1. Na2Mg(CO3)2 (R-3): LAK cell length a 4.906 angstrom, lattice parameter c 16.222 angstrom [experiment: a = 4.96, c = 16.53 Å]